DFT results

Compound & Symmetry & Theory & Result \\
\hline
NbMn2Co3B3 & Pmma & r2SCAN meta-GGA & E$_f$ -0.4 eV atom⁻¹ \\
La2TiWS6 & P21 & r2SCAN+rVV10 & cell volume per atom 20 Å³ per atom \\